DFT results

Q: What does DFT-HSE06 give for a regular Si-N bond near the interface of Si3N4 on Si(001) (1.8 Å into the amorphous Si3N4 from interface 1, total charge 0, reaction: among the atoms of Si-N + H2O, a step that breaks Si-N and O-H and forms Si-O and N-H) (remark: one path at one site in one model; not checked against measurements)?
A: The initial-state energy relative to the isolated neutral site and gas-phase H2O is 0.46 eV and the ΔE_FS vs. neutral site + H2O(g) is 0.21 eV.

Task: estimate the DFT-HSE06 result for a regular Si-O bond near the interface of an orthorhombic HfO2(100) film on amorphous SiO2 (0.6 Å into the amorphous SiO2 from interface 1, total charge 0, reaction: among the atoms of Si-O + H2O, a step that breaks Hf-O, Hf-O and O-H and forms Hf-O and O-H) (remark: one path at one site in one model; not checked against measurements).
Answer: initial-state energy relative to the isolated neutral site and gas-phase H2O -0.90 eV and ΔE_FS vs. neutral site + H2O(g) 0.63 eV